Within r2SCAN, Y$_4$RhIn$_{12}$ [Im-3m] is found to have an imaginary dielectric function ε$_2$ (interband only) at 3 eV of 14 and an imaginary dielectric function ε$_2$ (interband only) at 5 eV of 6.9.